* ScRhH6 (R-3m): PET-OMat-S (machine-learned potential) bulk modulus B$_0$ 80 GPa
* Ca2HfZrSb4 (P2/m): DFT-PBEsol bulk modulus B$_0$ 61 GPa
* CsSnGaF$_6$ (P1, no. 1): PET-MAD-S 1.6+D3(BJ) (machine-learned potential) bulk modulus B$_0$ 24 GPa
* SrPdTe (P$\bar{6}$m2, no. 187): DFT-PBEsol bulk modulus B$_0$ 61 GPa
* Pd$_2$Au$_8$InSn (P$\bar{1}$, no. 2): DFT-PBEsol bulk modulus B$_0$ 155 GPa
* Y3Ni2Ag (P4/mmm): DFT-HSE06 bulk modulus B$_0$ 78 GPa
* ZnNiP (I4/mmm): DFT-PBEsol bulk modulus B$_0$ 144 GPa
* ZrAl$_2$Ge (I4/mmm, no. 139): DFT-r2SCAN bulk modulus B$_0$ 114 GPa
* WNi2Pd2 (Cm): DFT-HSE06 bulk modulus B$_0$ 234 GPa
* CaSn$_2$Bi (P4/mmm, no. 123): DFT-HSE06 bulk modulus B$_0$ 46 GPa
* Pt$_7$Au (Fm$\bar{3}$m, no. 225): DFT-HSE06 bulk modulus B$_0$ 258 GPa
* NbW$_3$ (P4/mmm, no. 123): HISS bulk modulus B$_0$ 303 GPa
* HfNiC (P$\bar{6}$2m, no. 189): SevenNet-l3i5 (machine-learned potential) bulk modulus B$_0$ 269 GPa
* CaNb$_2$O$_6$ (C2/m, no. 12): DFT-PBEsol bulk modulus B$_0$ 101 GPa
* PtAl$_5$ (P$\bar{3}$m1, no. 164): PET-OMat-S (machine-learned potential) bulk modulus B$_0$ 91 GPa
* Ga2Al2As3P (Cmm2): DFT-PBEsol bulk modulus B$_0$ 74 GPa
* MgZr$_3$As (Pm$\bar{3}$m, no. 221): DFT (LDA) bulk modulus B$_0$ 97 GPa
* MgHgO2 (P63/mmc): DFT-PBEsol bulk modulus B$_0$ 105 GPa
* BaBTe$_3$ (P1, no. 1): DFT-PBEsol bulk modulus B$_0$ 21 GPa
* Ba$_2$AuP (Fm$\bar{3}$m, no. 225): PBEsol+D3 bulk modulus B$_0$ 45 GPa
* Cu6InAl (P-6m2): DFT-PBEsol bulk modulus B$_0$ 141 GPa
* Pd2InAl (P63/mmc): DFT-PBEsol bulk modulus B$_0$ 139 GPa
* Ge$_2$O$_3$ (R$\bar{3}$, no. 148): rVV10 bulk modulus B$_0$ 49 GPa
* TaMo2AlB8 (P6/mmm): PET-OMAD-S (machine-learned potential) bulk modulus B$_0$ 232 GPa
* Sr$_4$Po$_3$S (Pm$\bar{3}$m, no. 221): PET-MAD-S 1.6 (machine-learned potential) bulk modulus B$_0$ 34 GPa
* CuGa$_3$P$_2$Te$_2$ (P$\bar{4}$m2, no. 115): DFT-PBEsol bulk modulus B$_0$ 69 GPa
* BaSrLa$_2$Zn$_4$Si$_4$ (C2/m, no. 12): DFT-PBEsol bulk modulus B$_0$ 65 GPa
* Ta$_3$W$_4$Ru (Pmm2, no. 25): DFT-PBEsol bulk modulus B$_0$ 272 GPa
* MgHf$_3$N (Pm$\bar{3}$m, no. 221): DFT-r2SCAN bulk modulus B$_0$ 148 GPa
* Y$_6$Ge$_2$Te$_3$Se (C2, no. 5): SevenNet-l3i5 (machine-learned potential) bulk modulus B$_0$ 57 GPa
* GaSnSb (P$\bar{3}$m1, no. 164): DFT-PBEsol bulk modulus B$_0$ 46 GPa
* MgZn$_7$SSe$_7$ (P3m1, no. 156): DFT-PBEsol bulk modulus B$_0$ 63 GPa